Calculated properties

Compound & Space group & Functional & Remark & Average volume per atom [Å³/atom] \\
\hline
Hg2 Te3 Zn1 & I$\bar{4}$m2 & r2SCAN & - & 33.0 \\
Ge1 Pb1 Se2 & Cm & LDA & - & 25.3 \\
MgIn2Ga2 & P4/mbm & PBEsol & - & 21.8 \\
Ga2 Lu1 Ni2 Sc3 & I4mm & PBEsol & - & 17.3 \\
Ge1 La4 O2 Sn3 Y4 & Amm2 & r2SCAN & - & 26.4 \\
Y2Au3Ge & Pmm2 & PBEsol & - & 20.5 \\
Ag2 Au6 Sn1 & Immm & PET-OMAD-S (machine-learned potential) & - & 17.5 \\
Pd2 Pt1 Sc4 Zn1 & C2/m & r2SCAN & - & 18.0 \\
Ni2 Pt1 Zr5 & P$\bar{4}$m2 & EAM (force field) & - & 18.9 \\
B3 Ga1 N4 & P$\bar{4}$3m & r2SCAN & - & 7.2 \\
Bi1 La4 Sb2 Te1 & P$\bar{1}$ & PBEsol & - & 33.7 \\
Ni4 Pt3 & R3m & PET-OMat-S (machine-learned potential) & - & 13.2 \\
Ag1 Ba2 F1 O2 & R$\bar{3}$m & SevenNet-0+D3(BJ) (machine-learned potential) & - & 23.4 \\
Ag2HgGeTe4 & I-42m & r2SCAN & - & 32.3 \\
Cu6 Ni5 & C2/m & PBEsol & - & 10.8 \\
Ga4InAsP4 & C2 & MACE-MPA-0 (machine-learned potential) & - & 22.6 \\
SrCuSb & P63/mmc & PET-OMat-S (machine-learned potential) & - & 26.4 \\
Y2IrNiZn & Imm2 & PET-OMat-S (machine-learned potential) & - & 19.5 \\
cubic perovskite RbMnF$_{3}$ & - & PBEsol & not the ground state & 15.1 \\
Co5 Fe3 Mn3 Si5 & R3m & MACE-MPA-0 (machine-learned potential) & - & 10.8 \\
Bi1 La1 O6 Sr1 Zr1 & R3 & HSE06 & - & 16.0 \\
Ba1 O4 Sr1 & Pmmm & HSE06 & - & 16.9 \\
C4 Cu4 Lu1 Y3 & I$\bar{4}$2m & HSE06 & - & 15.7 \\
Fe1 Mn1 Ni1 Pd1 & P3m1 & PBEsol & doubtful & 11.6 \\
Fe2 In1 Nb1 & Fm$\bar{3}$m & r2SCAN & - & 14.1 \\
Mg1 Pb1 Pd4 Sn1 Y1 & C2/m & r2SCAN & - & 18.6 \\
CdHg4Se2Te3 & R3m & r2SCAN & - & 33.1 \\
Ag1 Cu2 Pd3 Ta2 & I4/mmm & EAM (force field) & doubtful: it relaxed to a cell whose proportions differ from the given one's by over 8% & 15.6 \\
Ni2 Rh1 W1 & P4/mmm & HSE06 & - & 12.4 \\
Cu2 In2 Sn1 & C2/c & PET-MAD-S 1.6 (machine-learned potential) & - & 20.0 \\
I6 Pb2 Sr1 & C2/m & r²SCAN+rVV10 & - & 43.4 \\
Ga1 S2 & P$\bar{1}$ & r²SCAN+D3(BJ) & - & 22.3 \\